DFT results

V3Te2Se [R-3m] | r2SCAN+rVV10 | net magnetic moment: 0.00 μB/atom
CsGa<sub>3</sub>Te<sub>8</sub>Cl<sub>12</sub> [P1, #1] | DD-r2SCANH with spin-orbit coupling | theoretical band gap: 1.79 eV
szomolnokite (FeSO<sub>4</sub>·H<sub>2</sub>O) [C2/c, #15] | r2SCAN+U | density: 3.07 g/cm³ | energy above competing phases: -19 meV/atom; vs experiment: density = 3 g/cm³ (szomolnokite)
ErHfZnSi2 [C2/m] | r2SCAN | volume: 17.9 Å³/atom